Calculated properties

ωB97M-V//r²SCAN+rVV10 predicts that the reaction O-H* + ZrCl4 → O-ZrCl3* + HCl at a full inhibitor layer of butanethiol (bound by BuSH + OH* → C4H9S* + H2O; 3.3 per nm²), less one molecule per cell, on a-HfO2 slab with 6.7 surface OH per nm² (supercell area of 1.19 nm²) (remark: not checked against measurements; an unconfirmed saddle; one patch of a glass that a learned potential made) has a transition-state energy relative to the separated reactants of -0.75 eV, an activation energy from the adsorbed state of 1.07 eV and a transition-state destabilization by the inhibitor (positive if raised), inhibited minus uninhibited surface at their respective best sites of 0.91 eV. optB88-vdW//r²SCAN+rVV10 gives the reaction MoCl5 → MoCl4* + Cl* at a full inhibitor layer of benzenethiol (bound by PhSH → C6H5S* + ½ H2; 2.8 per nm²) on bare TiN(100) (1.78 nm² cell) (remark: not checked against measurements; a lower path may exist; the inhibitors move aside, over an unknown barrier; the top may be a constrained point on the way into the layer) a transition-state energy relative to the separated reactants of -0.81 eV and a transition-state destabilization by the inhibitor (positive if raised), inhibited minus uninhibited surface at their respective best sites of 4.26 eV. optB88-vdW//r²SCAN+rVV10 gives the reaction Ru(tmm)(CO)3 → C7H5O3Ru* + H* (by C-H scission; Ru(tmm)(CO)3 = tricarbonyl(trimethylenemethane)ruthenium) at a full inhibitor layer of CF3C2H4SH (bound by CF3C2H4SH → C3H4SF3* + ½ H2; 5.7 per nm²) on clean Ru(0001) (supercell area of 1.57 nm²) (remark: not checked against measurements; a surface atom is drawn up, over an unknown barrier; from a constrained structure, not a true saddle) a transition-state energy relative to the separated reactants of 7.00 eV, an activation energy from the adsorbed state of 7.39 eV and a transition-state destabilization by the inhibitor (positive if raised), inhibited minus uninhibited surface at their respective best sites of 9.72 eV. r²SCAN+rVV10 gives the reaction O-H* + Mn(iPr-amd)2 → O-Mn(iPr-amd)* + HiPr-amd (Mn(iPr-amd)2 = bis(N,N'-diisopropylacetamidinato)manganese) at a full inhibitor layer of (dimethylamino)trimethylsilane (bound by SiMe3(NMe2) + H* → SiC3H9* + C2H7N; 2.8 per nm²), less one molecule per cell, on amorphous SiO2 with 4.1 OH per nm² (1.45 nm² cell) (remark: not checked against measurements; one patch of a glass that a learned potential made; the slab has a lower form) a transition-state energy relative to the separated reactants of -0.30 eV, a reaction energy from the separated reactants to the adsorbed products of -1.08 eV and a ΔE_rxn (separated reactants → separated products) of -0.29 eV. optB88-vdW//r²SCAN+rVV10 predicts that the reaction Hf(NMe2)4 → Hf(NMe2)3* + NMe2* (Hf(NMe2)4 = tetrakis(dimethylamido)hafnium) at a full inhibitor layer of (dimethylamino)dimethyl(3,3,3-trifluoropropyl)silane (bound by SiMe2(C2H4CF3)(NMe2) → SiC6H13NF3* + CH3*; 1.3 per nm²) on bare W(110) (1.48 nm² cell) (remark: not checked against measurements; an unconfirmed saddle; the inhibitors move aside, over an unknown barrier) has a transition-state energy relative to the separated reactants of -0.25 eV, an activation energy from the adsorbed state of 1.13 eV and a transition-state destabilization by the inhibitor (positive if raised), inhibited minus uninhibited surface at their respective best sites of 2.71 eV. optB88-vdW//r²SCAN+rVV10 predicts that the reaction Ru(EtCp)2 → C14H17Ru* + H* (by C-H scission; Ru(EtCp)2 = bis(ethylcyclopentadienyl)ruthenium) at a full inhibitor layer of 1,2,4-triazole (bound by triazole → C2H2N3* + ½ H2; 5.4 per nm²) on clean Cu(111) (supercell area of 1.48 nm²) (remark: not checked against measurements; a lower path may exist; the inhibitors move aside, over an unknown barrier) has a transition-state energy relative to the separated reactants of 1.26 eV, an activation energy from the adsorbed state of 2.34 eV and a transition-state destabilization by the inhibitor (positive if raised), inhibited minus uninhibited surface at their respective best sites of 1.08 eV.